Q: What does PET-OMat-S (machine-learned potential) give for Fe₃NiB₄ [Pm] (+1.6% biaxial strain in the (010) plane)?
A: The E_strain is 4.997 meV atom⁻¹ and the average in-plane normal stress (+ tensile, − compressive) is 6.206 GPa.

Task: estimate the PET-MAD-S 1.6 (machine-learned potential) result for shandite-type Ni₃Sn₂S₂ [R3̄m] (+3% biaxial strain in the (11-20) plane, other dimensions held).
Answer: E_strain 14.49 meV atom⁻¹ and average in-plane normal stress (+ tensile, − compressive) 4.371 GPa

Q: What does GFN1-xTB (tight binding) give for Ga₂AlPAs₂ [Imm2] (+2.4% uniaxial strain along [001], other dimensions held)?
A: The E_strain is 3.604 meV atom⁻¹ and the stress along the uniaxial loading direction (positive for tension) is 2.107 GPa.

Q: What does PET-MAD-S 1.6 (machine-learned potential) give for α-ZrSi [Pnma] (-0.8% biaxial strain in the (001) plane)?
A: The E_strain is 2.046 meV atom⁻¹ and the average in-plane normal stress (+ tensile, − compressive) is -2.353 GPa.

Q: What does PBEsol give for K₂Zn₆O₇ [P4₂/mnm] (-2.4% biaxial strain in the (001) plane, other dimensions held)?
A: The E_strain is 11.33 meV atom⁻¹ and the average in-plane normal stress (+ tensile, − compressive) is -5.793 GPa.

Task: estimate the PET-MAD-S 1.6 (machine-learned potential) result for Mg₃Al₂O₆ [R3m] (-1.6% biaxial strain in the (0001) plane).
Answer: E_strain 5.943 meV atom⁻¹ and average in-plane normal stress (+ tensile, − compressive) -5.843 GPa

Q: What does LAK give for Sc2GaY2N5 [I4/mmm] (-0.5% uniaxial strain along [100])?
A: The E_strain is 0.314 meV atom⁻¹ and the stress along the uniaxial loading direction (positive for tension) is -1.526 GPa.

Task: estimate the EAM (force field) result for 4H-Ag (+1.5% shear strain between [0001] and [11-20]).
Answer: E_strain 0.282 meV atom⁻¹ and τ 0.349 GPa

Task: estimate the rigid-ion Morse (force field) result for brookite TiO₂ (+3% uniaxial strain along [010]).
Answer: E_strain 7.599 meV atom⁻¹ and stress along the uniaxial loading direction (positive for tension) 7.615 GPa

Task: estimate the PET-OMat-S (machine-learned potential) result for ordered In₀.₇₅Ga₀.₂₅N [P3m1] (+1.6% uniaxial strain along [0001]).
Answer: E_strain 2.348 meV atom⁻¹ and stress along the uniaxial loading direction (positive for tension) 3.223 GPa

Task: estimate the PET-MAD-S 1.6 (machine-learned potential) result for GaIn₅N₆ [P3m1] (+3% biaxial strain in the (11-20) plane).
Answer: E_strain 20.37 meV atom⁻¹ and average in-plane normal stress (+ tensile, − compressive) 7.262 GPa

Q: What does PBEsol+D3 give for SnSi4C5 [I-4m2] (+5.4% shear strain between [100] and [001])?
A: The E_strain is 20.08 meV atom⁻¹ and the τ is 10.43 GPa.

Q: What does Tersoff (force field) give for ordered Ge₀.₂Si₀.₈ [R3m] (+3% uniaxial strain along [11-20], other dimensions held)?
A: The E_strain is 9.799 meV atom⁻¹ and the stress along the uniaxial loading direction (positive for tension) is 5.019 GPa.

Task: estimate the PBE result for vacancy-ordered double perovskite Cs₂TiCl₆ (+2.25% shear strain between [110] and [001]).
Answer: E_strain 0.267 meV atom⁻¹ and τ 0.116 GPa

Task: estimate the PBEsol result for SnGe4Se5 [Cm] (-3% biaxial strain in the (001) plane).
Answer: E_strain 12.89 meV atom⁻¹ and average in-plane normal stress (+ tensile, − compressive) -2.934 GPa

Q: What does PBE give for zinc-blende SiGe [F-43m] (-1.2% biaxial strain in the (110) plane)?
A: The E_strain is 3.574 meV atom⁻¹ and the average in-plane normal stress (+ tensile, − compressive) is -2.166 GPa.

Q: What does SevenNet-0 (machine-learned potential) give for Bi₂FeAlO₆ [R3] (+1.2% uniaxial strain along [1-100]) (remark: not the ground state)?
A: The E_strain is 0.702 meV atom⁻¹ and the stress along the uniaxial loading direction (positive for tension) is 1.550 GPa.

Task: estimate the rigid-ion Morse (force field) result for Cr2O3 [R-3c] (+2.25% uniaxial strain along [11-20], other dimensions held).
Answer: E_strain 5.962 meV atom⁻¹ and stress along the uniaxial loading direction (positive for tension) 8.536 GPa

Q: What does SevenNet-0 (machine-learned potential) give for LaYAl₂O₆ [Imm2] (-1.5% uniaxial strain along [001])?
A: The E_strain is 2.172 meV atom⁻¹ and the stress along the uniaxial loading direction (positive for tension) is -4.271 GPa.

Q: What does PET-OMAD-S (machine-learned potential) give for ordered V₅Sn₁.₅Si₁.₅ [P6̄2m] (-3.6% biaxial strain in the (10-10) plane, other dimensions held)?
A: The E_strain is 45.32 meV atom⁻¹ and the average in-plane normal stress (+ tensile, − compressive) is -14.91 GPa.

Q: What does Stillinger-Weber (force field) give for ordered Cd₀.₂₅Zn₀.₇₅S₀.₅Se₀.₅ [P3m1] (-3.6% biaxial strain in the (0001) plane)?
A: The E_strain is 25.20 meV atom⁻¹ and the average in-plane normal stress (+ tensile, − compressive) is -5.321 GPa.

Task: estimate the PET-OMat-S (machine-learned potential) result for ordered Hf₀.₅Ti₀.₅O₂ [Pc] (-1.5% biaxial strain in the (010) plane).
Answer: E_strain 6.430 meV atom⁻¹ and average in-plane normal stress (+ tensile, − compressive) -6.314 GPa

Q: What does PBE+D3(BJ) give for ordered GaTe₀.₂₅Se₀.₇₅ [P3m1] (-2.25% uniaxial strain along [1-100], other dimensions held)?
A: The E_strain is 4.087 meV atom⁻¹ and the stress along the uniaxial loading direction (positive for tension) is -2.095 GPa.

Q: What does SevenNet-l3i5 (machine-learned potential) give for ordered Na₀.₅Li₀.₅Ta₀.₅Nb₀.₅O₃ [C2] (-1% biaxial strain in the (100) plane)?
A: The E_strain is 1.083 meV atom⁻¹ and the average in-plane normal stress (+ tensile, − compressive) is -1.309 GPa.